{"compound": "Ba4PI4Br", "space_group": "No. 12", "method": "DFT (LDA)", "remark": "doubtful: it includes the strain energy of another functional's geometry", "excess enthalpy over a mechanical mixture of C2/m Ba4PI5 and C2/m Ba4PBr5 [meV/atom]": 9.861}
{"compound": "Ba4PI2Br3", "space_group": "No. 8", "method": "DFT-HSE06", "remark": "doubtful: it includes the strain energy of another functional's geometry", "excess enthalpy over a mechanical mixture of C2/m Ba4PI5 and C2/m Ba4PBr5 [meV/atom]": 10.30}